At the DFT (r2SCAN) level, Ba2Sc2Ag2SeS5 (#8) shows a hole mass (harmonic mean over directions) of 0.555 m_e.